Computed values

compound; space group; theory; computed band gap of the insulating spin channel [eV]
AgCuF8Ni2; Cmmm; r2SCAN; 2.77
orthorhombic La4Ni3O10; Cmce; r2SCAN; 1.23